DFT results

Crystal; Symmetry; System; Method; Lattice constant a [Å]; Lattice constant b [Å]; Cell parameter along the c axis [Å]; Average bond length at the dopant site (8 nearest neighbors) [Å]; Relative change in volume per atom [%]
MgSiO3 post-perovskite; Cmcm; Pd substituting for Mg, 1 in 12; hybrid DFT (HSE06); 2.684; 9.175; 6.677; 2.285; 1.623